First-principles data

| compound | space group | method | electronic permittivity | ionic permittivity | refractive index | birefringence | reflectance below the gap | electronic polarisability [Å³ per formula unit] |
|---|---|---|---|---|---|---|---|---|
| tetragonal TaHfScO₆ | P4₂nm | DFT (r2SCAN) | 4.67 | 26.1 | 2.16 | 0.119 | 0.135 | 14.3 |